First-principles data

| Formula | Symmetry | Case | Theory | Remark | Result |
|---|---|---|---|---|---|
| ScCl2Br | C2/m | - | DD-RSH-CAM | - | theoretical band gap 6.6 eV |
| Ta-V-Mo compound TaVMo2 | Cmmm, no. 65 | - | DFT-PBEsol | - | ν (Hill average) 0.335; polycrystalline longitudinal sound velocity 5.600 km s⁻¹; transverse acoustic velocity vT in polycrystalline form 2.793 km s⁻¹; Debye temperature from elastic constants 376.4 K |
| AuIn2 | Fm-3m | -0.8% uniaxial strain along [111] | DFT-r2SCAN | - | electronic density of states near the Fermi level (within about 0.2 eV) 0.330 states/eV per atom; mean magnitude of the group velocity on the Fermi surface 12.12 10⁵ m/s; ΔE vs. the undeformed cell 0.075 meV/atom; uniaxial stress (tension positive) -0.309 GPa |
| hafnium germanide (HfGe) | Fm-3m, no. 225 | - | DFT-PBEsol | - | volume 19 Å^3/atom |
| magnesium cadmium telluride (MgCd3Te4) | P-43m, no. 215 | - | DFT-HSE06 | doubtful: it includes the strain energy of another functional's geometry | excess enthalpy over a mechanical mixture of F-43m CdTe and F-43m MgTe 1.246 meV/atom |
| Cu2Ga2S3Te | P3m1 | - | r²SCAN+D3(BJ) | - | lowest zone-centre optic mode frequency (negative when imaginary) -39.14 cm-1 |
| Tl4O4Cl2IBr | Fmm2 | - | r²SCAN+D3(BJ) | - | Γ-point frequency of the computational cell's topmost phonon branch 554.4 cm-1; excess enthalpy over a mechanical mixture of Pmm2 Tl2O2ClBr and Pmm2 Tl2O2ClI -3.532 meV/atom |
| LaYGaSn | Amm2 | - | TM | - | theoretical band gap 0.0 eV |
| RhAsSe | P213, no. 198 | - | DFT-PBEsol | without LO-TO splitting | highest-frequency Γ mode without LO–TO splitting 277 cm-1 |
| TaTiGe2Si2 | C2/m, no. 12 | - | DFT-HSE06 | - | electronic density of states near the Fermi level (within about 0.2 eV) 0.367 states/eV per atom |
| AlCo2Ni | P4/mmm | - | DFT-r2SCAN | - | mass per unit volume 7.509 g/cm³; nearest-neighbor distance averaged over all atoms 2.424 Å; a-axis length 3.429 Å; unit-cell edge length c 3.829 Å; average distance from the Al site to its 12 nearest neighbors 2.521 Å |
| Zn2OS | I-42d, no. 122 | under biaxial strain of -2.4% in the (100) plane | DFT-r2SCAN | - | theoretical minimum direct band gap 1.733 eV |
| beryllium magnesium telluride (BeMg3Te4) | P-43m, no. 215 | - | DFT-PBEsol | - | static relative permittivity 8 |
| ZrGaSe | P4/nmm | - | DFT-PBEsol | - | theoretical band gap 0.0 eV |
| molybdenum tungsten hydride (Mo5WH6) | P-62m, no. 189 | - | DFT-PBEsol | - | polycrystalline longitudinal sound velocity 6.809 km s⁻¹; transverse acoustic velocity vT in polycrystalline form 3.865 km s⁻¹; Debye temperature from elastic constants 624.5 K |
| lithium scandium telluride (LiScTe2) | P3m1, no. 156 | - | DFT-PBEsol | doubtful | direction-averaged optical dielectric constant 9.583; isotropically averaged refractive index n(λ → ∞) 3.096 |
| Mg2Hg4Se5Te | P3m1 | - | DFT-PBEsol | - | volume 29 Å^3/atom |
| Mo-Pt-Rh compound Mo2PtRh | I4/mmm, no. 139 | - | MACE-MPA-0 (machine-learned potential) | - | volume 15 Å^3/atom |
| V-Mo-W-Al compound V8MoWAl2 | I4/mmm, no. 139 | - | DFT-PBEsol | - | polycrystalline longitudinal sound velocity 6.010 km s⁻¹; transverse acoustic velocity vT in polycrystalline form 2.819 km s⁻¹; Debye temperature from elastic constants 395.1 K |
| Ir-Cu-Al compound IrCuAl2 | Cmme, no. 67 | - | DFT-PBEsol | - | volume 13 Å^3/atom |
| NiAs-type PtSn | - | under biaxial strain of -1.5% in the (0001) plane | DFT-PBEsol | - | lowest zone-centre optic mode frequency (negative when imaginary) 84.98 cm-1 |
| RuAu3 | Cmmm | - | optB86b-vdW | - | electronic density of states near the Fermi level (within about 0.2 eV) 0.751 states/eV per atom; mean magnitude of the group velocity on the Fermi surface 3.720 10⁵ m/s |
| barium scandium iron oxide (Ba2ScFeO6) | Fm-3m, no. 225 | - | DFT-HSE06 | not the ground state | largest atomic spin magnetic moment 2.761 μB |
| BaMgPd2Zn2 | P-3m1 | +1% biaxial strain in the (11-20) plane | DFT-r2SCAN | - | volume 22 Å^3/atom |
| Sr-Ca-Pt-Ga compound SrCaPt2Ga | Imm2, no. 44 | under biaxial strain of -0.5% in the (010) plane | SevenNet-0 (machine-learned potential) | - | ΔE vs. the undeformed cell 0.259 meV/atom; average in-plane stress (tensile positive) -0.367 GPa |
| rubidium zinc aluminum bromide (RbZnAlBr6) | P312, no. 149 | - | DFT-PBEsol | - | effective mass of electrons 0.35 mₑ |
| Zn5S2Se3 | R-3m, no. 166 | - | DFT-HSE06 | - | electronic density of states near the Fermi level (within about 0.2 eV) 0.068 states/eV per atom |
| CaMgZn2Al | I-4m2 | - | DFT-PBEsol | - | volume 20 Å^3/atom |
| calcium strontium sulfide (CaSr3S4) | P4/mmm, no. 123 | under biaxial strain of -1.5% in the (100) plane | DFT-PBEsol | - | volume 25 Å^3/atom |
| Zr3SSe5 | P3m1 | +2% biaxial strain in the (0001) plane | r²SCAN+D3(BJ) | - | ε⊥ (normal to the (0001) plane) -0.965 % |
| magnesium cobalt germanide (MgCoGe) | P4/nmm, no. 129 | - | HISS | - | electronic density of states near the Fermi level (within about 0.2 eV) 0.277 states/eV per atom |
| zinc tungsten oxide (Zn2WO4) | C2/c, no. 15 | - | DFT-r2SCAN | - | mean bond length at the Zn site for 4-fold coordination 2.173 Å |